We ran r²SCAN on InAuZrCl6 (No. 156) and found that its calculated band gap is 2.03 eV. When ordered Sr0.5Ca0.5O (No. 129) (2 + 2 superlattice) is calculated with PET-MAD-S 1.6 (machine-learned potential), the Tr(κ_L)/3 at 300 K is 7.384 W/m·K, the lattice thermal conductivity κ_⊥ (normal to c) at 300 K is 7.640 W/m·K, the lattice thermal conductivity κ_L along c at 300 K is 6.872 W/m·K and the lattice thermal conductivity (κ_xx + κ_yy + κ_zz)/3 at 300 K with one isotope per element is 7.415 W/m·K.